r2SCAN meta-GGA predicts that Ni2MoW (P4/mmm) (cell parameters taken from WMoRu2) has a N(E) within ~0.2 eV of EF of 1.034 states/eV per atom, an average vF of 3.369 10⁵ m/s, a GH of 69.93 GPa, a Young's modulus (Voigt–Reuss–Hill average) of 181.2 GPa, a C11 of 279.6 GPa and a C12 of 67.92 GPa.
HSE06 hybrid DFT gives Al8GaInAs4Sb6 (Pm) a computed energy band gap of 0.67 eV.
rev-vdW-DF2 predicts that Ce2GeBr2 (P-3m1) has a N(E) within ~0.2 eV of EF of 2.708 states/eV per atom, a spin polarization near the Fermi level of 89.22 % and a maximum spin magnetic moment on a single atom of 0.831 Bohr magnetons.
rVV10 gives NiCo3Se4S4 (C2/m) a computed energy band gap of 0.00 eV.
MACE-MPA-0 (machine-learned potential) predicts that LaCuS3 (R-3c) has a C44 of 11.76 GPa, a Γ-point frequency of the computational cell's topmost phonon branch of 295.9 cm-1, a Voigt-Reuss-Hill Poisson ratio ν_VRH of 0.434, a longitudinal sound speed in the polycrystalline material of 4.610 km s⁻¹, a polycrystalline shear wave velocity of 1.578 km s⁻¹ and a Debye temperature derived from elastic moduli of 198.1 K.
rev-vdW-DF2 gives Nb2Sn2PtS10 (P-3m1) a density of 5.032 g/cm3, an average nearest-neighbor distance of 2.506 angstrom, a lattice constant a of 3.534 angstrom, a lattice parameter c of 28.65 angstrom and an average distance from the Nb site to its 6 nearest neighbors of 2.514 angstrom.
PBEsol+DMFT predicts that W2Fe3As (P63/mmc) (on the lattice of W2Fe3P) has a largest local d moment surviving at long times in the paramagnet of 0.517 Bohr magnetons, a largest unscreened (instantaneous) d-shell local moment of 1.791 Bohr magnetons and a m*/m_band of 1.559.
DFT-LDA predicts that MnScNS (P4/mmm) has a volume per atom of 12.4 Å³ per atom.
HSE06 hybrid DFT predicts that MnCa2S3 (P-3m1) (cell parameters taken from Ca2MgS3) has an electron effective mass of 0.41 mₑ.
r2SCAN meta-GGA predicts that Ag4CaP2 (R-3m) has an E_form of -0.31 eV/atom.
r2SCAN meta-GGA predicts that K2NiF4-type ZrBa2O4 has a median energy of optical transitions of 8.846 eV.
rev-vdW-DF2 predicts that VTiNbS6 (Cm) has a N(E) within ~0.2 eV of EF of 0.558 states/eV per atom, a spin polarization near the Fermi level of 0.37 % and a maximum spin magnetic moment on a single atom of 0.923 Bohr magnetons.
r2SCAN+D3(BJ) gives C12H18Cd2Cl4N6Se2 (P-1) (remark: doubtful) an electron effective mass of 3.09 mₑ.
r2SCAN meta-GGA gives Cd3MgSeTe3 (R3m) a Debye temperature derived from elastic moduli of 175.1 K.
DFT (PBEsol) gives double perovskite Ba2CdWO6 (Fm-3m) (at 12 GPa) a lattice constant a of 8.131 angstrom, a density of 8.241 g/cm3, an average nearest-neighbor distance of 2.120 angstrom, a d_min(W–first shell) of 1.897 angstrom, a first-shell W bond distance (max.) of 1.897 angstrom and a (V − V0)/V0 of -7.131 %.
AM05 predicts that In4PSb3 (I-42m) (remark: without LO-TO splitting) has a highest phonon wavenumber at q = 0 (without LO–TO splitting) of 290 cm-1.